formula	symmetry	case	theory	remark	result
WMo3SeTe7	P3m1	Cl substituting for Te (site 5 of 7), 1 in 28	SevenNet-0 (machine-learned potential)	doubtful: it includes the strain energy of another functional's geometry	substitution energy E_sub -0.61 eV
Mg2SnO4	Pbam	(010) surface, 14.7 Å film	DFT-PBEsol	-	ionisation energy 6.73 eV
WZrSi2	No. 26	-	DFT-PBEsol	doubtful: it relaxed to a cell whose proportions differ from the given one's by over 8%	calculated energy band gap 0.00 eV
TaMoN2	No. 143	-	DFT-r2SCAN	-	cell length a 5.169 Å; lattice constant c 5.760 Å
VNbSe2S2	P3m1	Br substituting for Se (next to 3 Nb), 1 in 8	vdW-DF-cx	doubtful	net spin magnetic moment per cell 3.125 Bohr magnetons
NiFe	-	(101) film, about 10 Å thick ({111} on the underlying cubic axes), with Ru for the outermost Fe	DFT-PBE	-	net spin moment 1.24 μ_B/atom
Sn5Ge7	No. 5	-	DFT-r2SCAN	-	calculated energy separation between the highest filled and lowest empty states 0.097 eV
AlInSc2O6	R3	-	DFT-PBEsol	-	D_calc 4.948 g/cc; average nearest-neighbour interatomic distance 1.977 Å; cell length a 5.218 Å; lattice constant c 13.99 Å; mean In–neighbor distance (6 nearest neighbors) 2.207 Å; mean Al–neighbor distance (6 nearest neighbors) 1.942 Å